Calculated properties

[r2SCAN] LaAu9In2 in R-3m: colour CIELAB (L*) = 81, colour CIELAB (a*) = 2, colour CIELAB (b*) = 0.00, colour CIELAB (C*) = 2
[r2SCAN] Pd4Cu3Sb2 in C2/m: colour CIELAB (L*) = 77, colour CIELAB (a*) = 0.00, colour CIELAB (b*) = 2, colour CIELAB (C*) = 2
[r2SCAN] Ca2Pt6ZnB in R-3m: colour CIELAB (L*) = 78, colour CIELAB (a*) = 3, colour CIELAB (b*) = -1, colour CIELAB (C*) = 3
[r²SCAN+rVV10] Sr3Au2As4 in C2/m: colour CIELAB (L*) = 71, colour CIELAB (a*) = 3, colour CIELAB (b*) = 0.00, colour CIELAB (C*) = 3
[r²SCAN+rVV10] SrPdBi in Pnma: colour CIELAB (L*) = 66, colour CIELAB (a*) = -8, colour CIELAB (b*) = -6, colour CIELAB (C*) = 10
[r2SCAN] LaMg5Pt2 in Immm: colour CIELAB (L*) = 85, colour CIELAB (a*) = 2, colour CIELAB (b*) = 4, colour CIELAB (C*) = 4
[r2SCAN] ScHfAl in P63/mmc: colour CIELAB (L*) = 72, colour CIELAB (a*) = 2, colour CIELAB (b*) = 2, colour CIELAB (C*) = 2
[r2SCAN] Ca3In2Ga9 in Immm: colour CIELAB (L*) = 84, colour CIELAB (a*) = 1, colour CIELAB (b*) = -2, colour CIELAB (C*) = 2
[r2SCAN] Ca3Zn3Al in Cmcm: colour CIELAB (L*) = 86, colour CIELAB (a*) = 0.00, colour CIELAB (b*) = 6, colour CIELAB (C*) = 6
[r2SCAN] Sr3IrCu in Pmmn: colour CIELAB (L*) = 73, colour CIELAB (a*) = 0.00, colour CIELAB (b*) = 2, colour CIELAB (C*) = 2
[r2SCAN] CaCe3P4 in Cmmm: colour CIELAB (L*) = 69, colour CIELAB (a*) = 2, colour CIELAB (b*) = 2, colour CIELAB (C*) = 3
[r²SCAN+rVV10] Ba2CaPd4Sb3 in P-4m2: colour CIELAB (L*) = 68, colour CIELAB (a*) = 11, colour CIELAB (b*) = 4, colour CIELAB (C*) = 11
[r²SCAN+rVV10] Rb3Ag2CaBr9 in P-3m1: colour CIELAB (L*) = 40, colour CIELAB (a*) = 6, colour CIELAB (b*) = 38, colour CIELAB (C*) = 38
[r2SCAN] NiPdSi in P-62m: colour CIELAB (L*) = 75, colour CIELAB (a*) = 4, colour CIELAB (b*) = -2, colour CIELAB (C*) = 4
[r2SCAN] TiNb2Ga4 in I4/mmm: colour CIELAB (L*) = 77, colour CIELAB (a*) = 2, colour CIELAB (b*) = 1, colour CIELAB (C*) = 2
[r2SCAN] HfCoNiZn in F-43m: colour CIELAB (L*) = 78, colour CIELAB (a*) = -4, colour CIELAB (b*) = 11, colour CIELAB (C*) = 11
[r2SCAN] LaPtGa3 in I-4m2: colour CIELAB (L*) = 78, colour CIELAB (a*) = -3, colour CIELAB (b*) = 1, colour CIELAB (C*) = 3
[r2SCAN] Ti3Co2Pd in P4/mmm: colour CIELAB (L*) = 73, colour CIELAB (a*) = 3, colour CIELAB (b*) = -5, colour CIELAB (C*) = 6
[r2SCAN] MoMnGe in I4/mmm: colour CIELAB (L*) = 75, colour CIELAB (a*) = -3, colour CIELAB (b*) = 2, colour CIELAB (C*) = 4
[r²SCAN+rVV10] Ag3TeSe in R-3m: colour CIELAB (L*) = 66, colour CIELAB (a*) = 12, colour CIELAB (b*) = 6, colour CIELAB (C*) = 13
[r2SCAN] Y3Mg3PdZn2 in P-62m: colour CIELAB (L*) = 85, colour CIELAB (a*) = -3, colour CIELAB (b*) = 19, colour CIELAB (C*) = 19
[r2SCAN] BaMgPdSn2 in P4/nmm: colour CIELAB (L*) = 71, colour CIELAB (a*) = -1, colour CIELAB (b*) = 3, colour CIELAB (C*) = 3
[r2SCAN] Ba2AgAu4Zn3 in P-4m2: colour CIELAB (L*) = 84, colour CIELAB (a*) = 0.00, colour CIELAB (b*) = -3, colour CIELAB (C*) = 3
[r2SCAN] ScZrGe in P4/nmm: colour CIELAB (L*) = 77, colour CIELAB (a*) = -4, colour CIELAB (b*) = 0.00, colour CIELAB (C*) = 4